First-principles data

## K2CuSc5Ta2W6O32 (space group P2)
r2SCAN results
theoretical minimum direct band gap: 1.06 eV
theoretical band gap including spin-orbit coupling: 0.88 eV

## Ta4 W5 (space group I4/mmm, tetragonal)
r2SCAN results
average volume per atom: 16.7 Å³/atom

## H1 Mo1 O2 (space group Pnma, orthorhombic), neutral Mo vacancy, Mo-rich
r2SCAN+U results
defect formation enthalpy ΔH_f: 3.08 eV

## Co2 Ge6 Ni1 (space group Immm, orthorhombic)
r2SCAN results
magnetic moment per atom: 0.00 Bohr magnetons per atom

## Fe1 Sb2 Tb6 (space group P-62m, hexagonal), (21-30) slab
r2SCAN results
surface energy σ: 1.06 J/m²

## C2 Sc1 Ta1 (space group Fd-3m, cubic)
r2SCAN results
ΔE_f: -0.82 eV per atom

## Gd1 Hg10 Li1 S8 Se4 (space group P1, triclinic)
r2SCAN+rVV10 results
remark: the magnetic order is undecided
maximum local moment m_max: 6.97 μB
saturation magnetic polarisation J_s: 0.13 T
min(E_non-FM) − E_FM: 0.0 meV per magnetic atom

## Ac3 Al1 O6 (space group Cmc21, orthorhombic)
r2SCAN results
self-trapped hole (STH) binding energy: 0.61 eV
position of the hole polaron level relative to the valence band edge: 1.80 eV

## LiYMgB2N4 (space group P2/m)
r2SCAN results
average volume per atom: 12.6 Å³/atom

## Mo4InB4 (space group Immm)
r2SCAN results
ΔE_f: -0.44 eV per atom

## C5 Ta1 Ti4 (space group I4/m, tetragonal), (310) slab
r2SCAN results
E_vac − E_F: 4.09 eV

## Ge1 Ru3 (space group P63/mmc, hexagonal), (0001) slab
r2SCAN results
remark: perhaps lowered by a distortion
surface energy σ: 1.72 J/m²